[RPA@PBEsol on r2SCAN+rVV10 geometries] antiparallel bilayer of BN midway between Ab Ba and Ab Cb stacking, stacking order: bottom → top, anions: uppercase (remark: not checked against measurements; sensitive to the layer spacing, which this method didn't relax): energy relative to Ab Ba stacking = 7.24 meV per unit cell